| Compound | Space group | Theory | Surface energy per unit area [J/m²] |
|---|---|---|---|
| half-Heusler ZrIrAs (110) | F-43m, No. 216 | DFT (r2SCAN) | 1.81 |
| stannite CZSiS (101) | - | DFT (r2SCAN) | 0.65 |